Simulation summary

In experiments on SnSe2 (P-3m1), the smallest direct gap is 1.62 eV (CdI2 type, single crystal, 300 K, forbidden direct transitions, optical absorption edge).
Q: What does DFT (LDA) give for 1T-SnSe2 (P-3m1)?
A: The calculated minimum direct band gap is 0.681 eV.